First-principles data

tetragonal Rb₂SnBr₂I₂ (I4/mmm, No. 139) | DFT (PBEsol) | lowest optical phonon at the zone centre (negative if imaginary): 16.93 cm⁻¹
NiAs-type titanium monotelluride | r2SCAN meta-GGA | lowest optical phonon at the zone centre (negative if imaginary): 126.9 cm⁻¹
tetragonal CuIn₂PSe₂ (I4̄m2, No. 119) | SevenNet-0 (machine-learned potential) | lowest optical phonon at the zone centre (negative if imaginary): 48.50 cm⁻¹
orthorhombic Mo₂NiCuAl₄ (Amm2, No. 38) | EAM (force field) (remark: doubtful: it relaxed to a cell whose proportions differ from the given one's by over 8%) | lowest optical phonon at the zone centre (negative if imaginary): 36.70 cm⁻¹